Within optB88-vdW on rev-vdW-DF2 geometries, an ordered monolayer of the thiol C12H23F3S (R-SH → RS* + ½ H2, R = 12,12,12-trifluorododecyl) on bare Co(0001) (3.81 molecules per nm², 1 per cell) (remark: not checked against measurements; noisy by about 0.05 eV) is found to have a work function of the uncoated surface of 5.23 eV.